crystal  space group  case  method  result
Ga2S2Se  P-3m1  -  PBE+D3(BJ)  lowest zone-center optical phonon frequency (negative if imaginary) -144.2 cm⁻¹
tetragonal Hf-Au compound Hf2Au  I4/mmm  -  PET-OMat-S (machine-learned potential)  lowest zone-center optical phonon frequency (negative if imaginary) 71.02 cm⁻¹
NaLuS2  R-3m  +2.4% shear strain between [1-100] and [11-20]  DFT-r2SCAN  lowest zone-center optical phonon frequency (negative if imaginary) 118.9 cm⁻¹
orthorhombic GeSe4Te  Cmmm  -  MACE-MPA-0 (machine-learned potential)  lowest zone-center optical phonon frequency (negative if imaginary) -74.92 cm⁻¹
rock-salt lanthanum monoarsenide  -  +1% uniaxial strain along [111]  PET-OMAD-S (machine-learned potential)  lowest zone-center optical phonon frequency (negative if imaginary) 108.4 cm⁻¹
HgCd2Te3  P3m1  -  DFT-PBEsol  lowest zone-center optical phonon frequency (negative if imaginary) 19.76 cm⁻¹
cadmium(II) telluride (CdTe)  -  +2.4% biaxial strain in the (001) plane  DFT-PBE  lowest zone-center optical phonon frequency (negative if imaginary) 125.3 cm⁻¹
phenacite-type trigermanium tetranitride  -  +0.8% uniaxial strain along [0001]  DFT-PBE  lowest zone-center optical phonon frequency (negative if imaginary) 104.9 cm⁻¹; direction-averaged optical dielectric constant 5.290